Simulation summary

[scalar-relativistic PBE0] isolated Mn⁰–Se⁰ atom pair, zero of energy at infinitely separated atoms, lowest electronic state obtained (remark: not checked against measurements): two-body interaction energy at 0.25 Å separation = 8918.5 eV, two-body interaction energy at 0.3 Å separation = 5827.9 eV, two-body interaction energy at 0.35 Å separation = 4008.5 eV, two-body interaction energy at 0.4 Å separation = 2712.2 eV, two-body interaction energy at 0.45 Å separation = 1889.7 eV, two-body interaction energy at 0.5 Å separation = 1361.0 eV
[scalar-relativistic Hartree-Fock] isolated V⁰–Bi⁰ atom pair, zero of energy at infinitely separated atoms, lowest electronic state obtained (remark: not checked against measurements; lacks spin-orbit coupling, which matters here): two-body interaction energy at 1.6 Å separation = 21.47 eV, two-body interaction energy at 1.8 Å separation = 10.61 eV, two-body interaction energy at 2 Å separation = 5.022 eV, two-body interaction energy at 2.2 Å separation = 2.257 eV, two-body interaction energy at 2.4 Å separation = 0.814 eV
[scalar-relativistic LDA] an isolated pair of neutral Li and Cd atoms, lowest electronic state found, relative to the separate atoms (remark: not checked against measurements): two-body interaction energy at 0.35 Å separation = 847.1 eV, two-body interaction energy at 0.4 Å separation = 596.1 eV, two-body interaction energy at 0.45 Å separation = 431.5 eV, two-body interaction energy at 0.5 Å separation = 320.9 eV, two-body interaction energy at 0.6 Å separation = 189.7 eV, two-body interaction energy at 0.7 Å separation = 118.0 eV
[scalar-relativistic CCSD(T)] an isolated pair of neutral Rh and La atoms, lowest electronic state found, relative to the separate atoms (remark: not checked against measurements): two-body interaction energy at 1.3 Å separation = 55.29 eV, two-body interaction energy at 1.4 Å separation = 31.42 eV
[scalar-relativistic ωB97M-V] an isolated pair of neutral Be and V atoms, lowest electronic state found, relative to the separate atoms (remark: not checked against measurements): two-body interaction energy at 0.07 Å separation = 11607.9 eV, two-body interaction energy at 0.1 Å separation = 6851.2 eV, two-body interaction energy at 0.125 Å separation = 4822.2 eV, two-body interaction energy at 0.15 Å separation = 3569.3 eV, two-body interaction energy at 0.2 Å separation = 2127.6 eV, two-body interaction energy at 0.25 Å separation = 1345.6 eV
[scalar-relativistic CCSD(T)] isolated Li⁰–Zn⁰ atom pair, zero of energy at infinitely separated atoms, lowest electronic state obtained (remark: not checked against measurements): two-body interaction energy at 0.7 Å separation = 72.63 eV, two-body interaction energy at 0.8 Å separation = 44.75 eV, two-body interaction energy at 0.9 Å separation = 28.72 eV, two-body interaction energy at 1 Å separation = 19.30 eV, two-body interaction energy at 1.1 Å separation = 13.52 eV, two-body interaction energy at 1.2 Å separation = 9.766 eV
[scalar-relativistic ωB97M-V] an isolated pair of neutral As and Rb atoms, lowest electronic state found, relative to the separate atoms (remark: not checked against measurements): two-body interaction energy at 1.3 Å separation = 47.46 eV, two-body interaction energy at 1.4 Å separation = 32.03 eV, two-body interaction energy at 1.5 Å separation = 21.65 eV, two-body interaction energy at 1.6 Å separation = 14.67 eV, two-body interaction energy at 1.8 Å separation = 6.782 eV, two-body interaction energy at 2 Å separation = 3.110 eV
[scalar-relativistic MP2] isolated Al⁰–Pd⁰ atom pair, zero of energy at infinitely separated atoms, lowest electronic state obtained (remark: not checked against measurements): two-body interaction energy at 0.2 Å separation = 10788.6 eV, two-body interaction energy at 0.25 Å separation = 6615.2 eV, two-body interaction energy at 0.3 Å separation = 4348.7 eV, two-body interaction energy at 0.35 Å separation = 3029.6 eV, two-body interaction energy at 0.4 Å separation = 2163.4 eV, two-body interaction energy at 0.45 Å separation = 1551.3 eV
[scalar-relativistic CCSD(T)] an isolated pair of neutral Ar and Lu atoms, lowest electronic state found, relative to the separate atoms (remark: not checked against measurements): two-body interaction energy at 0.45 Å separation = 2416.3 eV, two-body interaction energy at 0.5 Å separation = 1723.6 eV, two-body interaction energy at 0.6 Å separation = 937.7 eV, two-body interaction energy at 0.7 Å separation = 553.9 eV, two-body interaction energy at 0.8 Å separation = 341.6 eV, two-body interaction energy at 0.9 Å separation = 214.9 eV
[scalar-relativistic PBE0] isolated Cl⁰–Pb⁰ atom pair, zero of energy at infinitely separated atoms, lowest electronic state obtained (remark: not checked against measurements): two-body interaction energy at 0.7 Å separation = 676.8 eV, two-body interaction energy at 0.8 Å separation = 410.8 eV, two-body interaction energy at 0.9 Å separation = 257.3 eV
[scalar-relativistic PBE0] an isolated pair of neutral Se and Re atoms, lowest electronic state found, relative to the separate atoms (remark: not checked against measurements): two-body interaction energy at 0.8 Å separation = 516.8 eV, two-body interaction energy at 0.9 Å separation = 317.7 eV
[scalar-relativistic LDA] an isolated pair of neutral Na and Te atoms, lowest electronic state found, relative to the separate atoms (remark: not checked against measurements): two-body interaction energy at 0.25 Å separation = 6272.3 eV, two-body interaction energy at 0.3 Å separation = 4159.3 eV, two-body interaction energy at 0.35 Å separation = 2901.0 eV, two-body interaction energy at 0.45 Å separation = 1487.0 eV, two-body interaction energy at 0.5 Å separation = 1094.2 eV, two-body interaction energy at 0.6 Å separation = 632.0 eV